Computed values

r2SCAN+rVV10 gives Y2W5O2 (I4/mmm) an energy of formation of -1.24 eV per atom. r2SCAN predicts that orthorhombic BaBiO6PbSb (Pmn2_1) has a density of 7.98 g/cm³ and a cohesive energy of 4.46 eV/atom. r2SCAN gives monoclinic Hf5KSe8 (C2/m) a net moment of 0.00 μB per atom. r2SCAN+rVV10 predicts that tetragonal Cu2GeKSe4 (I-42m) (remark: the magnetic order is undecided) has a largest atomic moment of 0.08 μB, a magnetisation of 0.02 T, a size of the spin polarisation at Fermi level of 5 % and a lead of parallel spins over the best other order of 1 meV per magnetic atom. r2SCAN predicts that a tetragonal Al4Nb10Zn(100) slab (P4_2/mnm) has a surface energy of 2.42 J/m². r2SCAN predicts that Co4NiPt4 (Cmcm) has a bulk modulus of 203 GPa. r2SCAN gives tetragonal BaMg2Si2 (I4/mmm) an energy of formation of -0.40 eV per atom. r2SCAN predicts that orthorhombic AgBa2O5P (Pbcm) has an energy of formation of -2.58 eV per atom.